- Fe4N (Pm-3m): r²SCAN density of electronic states g(E) within roughly 0.2 eV on either side of the Fermi level 0.564 states/eV per atom, spin polarization P close to the Fermi level -69.27 %, maximum spin magnetic moment on a single atom 3.056 μB; vs experiment: ordered moment 2.01 μB (γ' antiperovskite, for Fe, face-centre site Fe II)